* Ba₄Au₇SbF₃₂ (P1, no. 1): DFT-r2SCAN r2SCAN-calculated ε_inf 2.55
* Pb₇NiTi₈O₂₄ (Pm, no. 6): B3LYP (remark: the magnetic order is undecided) net magnetization 0.1 μB/atom
* Sr(PF₆)₂ (P4̄m2, no. 115), (001) surface plane: r2SCAN+rVV10 surface energy σ 0.1 J m⁻²
* Au₂ZrGa (Fm3̄m, no. 225), (110) surface plane, slab: large: BEEF-vdW, on RPBE's structures H adsorption energy (BEEF-vdW) 0.13 eV
* Ba₂P₂S₆ (P2₁/c, no. 14), anion: S: r2SCAN+rVV10 reaction energy for hydrolysis to H₂S -0.47 eV per H₂O
* ScCrTeO6 (P321): DFT-HSE06 theoretical energy gap 4.1 eV
* Zr₉O₂N₄ (P3̄c1, no. 165), (101̄3) surface plane: DFT-PBEsol E_vac − EF 2.9 eV
* Hf₂ReCu (Fm3̄m, no. 225): DFT-r2SCAN elastic shear modulus 69 GPa, E-modulus 184 GPa
* K₃V₃O₈ (P3̄m1, no. 164), (0001) surface plane: r2SCAN+rVV10 surface energy σ 0.5 J m⁻²
* Ce₃Mn₄Pb₄ (Immm, no. 71): DFT-r2SCAN mean atomic volume 25 Å³ per atom
* InGaSeS (P-3m1): r2SCAN+rVV10 theoretical energy gap 1.3 eV
* SrMg₂Pd (Cmcm, no. 63), (130) surface plane: DFT-r2SCAN E_vac − EF 3.2 eV
* YZr₂N₃ (Immm, no. 71): DFT-r2SCAN net magnetization 0.0 μB/atom
* Ni2CoV3(PO4)6 (R3): r2SCAN+U bulk modulus 146 GPa
* Pd₅InP (P4/mmm, no. 123), (101) surface plane: DFT-r2SCAN surface energy σ 1.5 J m⁻²
* Sn3SbAs2 (P-3m1): r2SCAN+rVV10 weighted surface energy of the Wulff shape 0.548 J m⁻², Wulff shape flatness 1, elongation of the equilibrium morphology 1.03, sphericity Ψ of the equilibrium particle shape 0.91, nanoparticle formation energy (size 5 nm) 0.066 eV/atom